Simulation summary

formula, space group, method, result, measured
Co2FeSi, P4/mmm, r2SCAN meta-GGA, absorption cross section per unit volume of a small sphere in water from 400 to 700 nm 11 μm²/μm³; absorption cross section per unit volume of a small sphere in water from 700 to 1350 nm 7.1 μm²/μm³, -
YI2Cl, C2/m, r2SCAN+rVV10, E_above_hull 26 meV/atom; cohesive energy of the solid 4.10 eV per atom; crystallographic density Dx 3.93 g/cm^3; spin-orbit-corrected formation energy per atom -1.945 eV per atom, -
Sr2PtZnN, P21/m, r2SCAN meta-GGA, shear modulus G 22.6 GPa; tensile modulus 59.9 GPa; Poisson's ratio σ 0.33; crystallographic density Dx 6.73 g/cm^3; B 55.7 GPa; Ranganathan–Ostoja-Starzewski anisotropy index 0.38, -
La2Ni3Ga6, P-62m, r2SCAN meta-GGA, bare conduction-electron plasma energy Ep 3.45 eV; smallest eigenvalue of the unscreened plasma frequency tensor 2.89 eV; lowest plasmon frequency 13.48 eV; LSPR quality factor −ε′/ε″ (λ = 633 nm) 0.49; solar-weighted absorptance of an optically thick sample 38 %; visible transmittance T_vis at a film thickness of 10 nm 35 %, -
rhombohedral Gd2Co7, -, r2SCAN meta-GGA, reflectance (λ = 450 nm) 60 %; reflectance (λ = 550 nm) 58 %; reflectance (λ = 633 nm) 58 %; reflectance (λ = 650 nm) 59 %, -
ScIrZn, Cmcm, r2SCAN meta-GGA, reflectance (λ = 450 nm) 40 %; reflectance (λ = 550 nm) 50 %; reflectance (λ = 633 nm) 55 %; reflectance (λ = 650 nm) 56 %, -
B1 CsBr, -, r2SCAN+rVV10, bulk modulus B0 14 GPa, CsBr (Pm-3m): bulk modulus 15.8 GPa
KIrHCl6, P1, r2SCAN+rVV10 shifted to the HSE06 gap, calculated onset–gap separation (E_onset − E_gap) 0.34 eV; absorption threshold for vertical transitions at α = 10 μm⁻¹ 1.94 eV; α_dir(589 nm) 25 per μm; limiting efficiency of a 0.5-micrometre-thick solar cell based on the direct absorption spectrum 22.3 %, -